Compound; Space group; System; Theory; Remark; Result
SrCd2Bi2; C2/m, no. 12; constrained to the SrZn2Bi2 lattice; BEEF-vdW; -; electronic density of states near the Fermi level (within about 0.2 eV) 0.037 states/eV per atom
V2Ru3Zn; P4/mmm, no. 123; -; HSE06 hybrid DFT; -; mean atomic volume 13.3 A^3/atom
ordered AuIn0.5Al0.5Te2; I-4, no. 82; -; HSE12+SOC; -; theoretical bandgap 0.62 eV
CsScS2; R-3m; -; HSE06 hybrid DFT; -; theoretical min. direct gap 3.474 eV
K2ThGeSeS3; Pm, no. 6; -; r2SCAN meta-GGA; -; mean atomic volume 27.6 A^3/atom
MgMoSe4; C2/c, no. 15; -; vdW-DF-cx; -; electronic density of states near the Fermi level (within about 0.4 eV) 0.382 states/eV per atom
TaTi2Mo5; I4/mmm, no. 139; -; DFT (PBEsol); -; "elastic constant C33 351.6 GPa; elastic constant C44 40.98 GPa; ν (Hill average) 0.383; longitudinal sound speed in the polycrystalline material 5.472 km s⁻¹; polycrystalline transverse sound velocity 2.386 km s⁻¹; θD from the mean sound velocity 321.6 K"
Sr2Bi2O7; Imma, no. 74; (010) plane strained biaxially by -1%; M08-SO; -; theoretical bandgap 4.10 eV
YInGaAlSb4; Pm, no. 6; -; r2SCAN+D3(BJ); -; effective mass of electrons 0.11 m_0
BaAg2Br8; I422, no. 97; ε_[110] = +2%, uniaxial; PET-MAD-S 1.6 (machine-learned potential); doubtful: it relaxed to a cell whose proportions differ from the given one's by over 8%; lowest optical phonon frequency at Γ (imaginary shown as negative) 21.81 cm-1
TiSi5Mo2Ru4; I4/mmm, no. 139; -; DFT (PBEsol); -; "electronic density of states near the Fermi level (within about 0.4 eV) 0.504 states/eV per atom; frequency of the highest optical mode at Γ in the computed cell 406.7 cm-1; mixing enthalpy with respect to P4/mmm Ti3MoRu2 and P4/mmm Si3MoRu2 -70.68 meV atom⁻¹"
Ba2Ti3O8; C2/m, no. 12; -; SevenNet-l3i5 (machine-learned potential); -; formation energy from the elements -3.04 eV per atom
Sc2InYN4; P4mm, no. 99; -; DFT-LDA; doubtful: the gap is so narrow that the bands may be inverted; effective mass of electrons 0.22 m_0
ordered Rb2S0.5Se0.5; P4/mmm, no. 123; -; PET-OMat-S (machine-learned potential); -; bulk modulus K 14 GPa
ordered In0.75Ga0.25Te0.25Se0.75; Pm, no. 6; -; DFT (PBEsol); doubtful: it relaxed to a cell whose proportions differ from the given one's by over 8%; "mean high-frequency relative permittivity 16.41; zero-frequency electronic refractive index (directional average) 4.050"
Y3Ag; P4/mmm, no. 123; -; HSE06 hybrid DFT; -; "electronic density of states near the Fermi level (within about 0.4 eV) 1.159 states/eV per atom; frequency of the highest optical mode at Γ in the computed cell 151.3 cm-1"
MgFe2O3; Immm; -; vdW-DF-cx; doubtful: it includes the strain energy of another functional's geometry; formation energy from the elements -1.62 eV per atom
BaMgPt2O6; Amm2, no. 38; -; DFT (PBEsol); doubtful; mh* (harmonic average over directions) 2.010 m_0
Ba2NiCd; R3m; -; r2SCAN meta-GGA; without LO-TO splitting; highest-frequency Γ mode without LO–TO splitting 145 cm-1
BaMgF2; R-3m, no. 166; -; PET-MAD-S 1.6 (machine-learned potential); -; bulk modulus K 49 GPa
SrPtAs; P-6m2; -; PET-MAD-S 1.6 (machine-learned potential); -; formation energy from the elements -1.16 eV per atom
ordered Mn2RuAl0.5Ga2.5; I4mm, no. 107; -; DFT (PBEsol); "not the ground state; doubtful: it relaxed to a cell whose proportions differ from the given one's by over 8%"; magnetic moment 0.69 μB per atom
PbGe7; R3, no. 146; -; r2SCAN meta-GGA; -; "volumetric mass density 6.467 g/cc; mean NN distance 2.501 angstrom; a-axis length 10.27 angstrom; c-axis lattice parameter 6.038 angstrom; Pb-site bond length averaged over the 4 nearest neighbours 2.760 angstrom"
W2Mo3; I4/mmm; -; DFT (PBEsol); -; "lowest optical phonon frequency at Γ (imaginary shown as negative) 108.8 cm-1; phonon contribution to the basal-plane electrical resistivity at 300 K 5.568 μΩ-cm; ρc (phonon-limited, 300 K) 5.952 μΩ-cm; λ 0.371; electronic mean free path at T = 300 K 13.84 nm"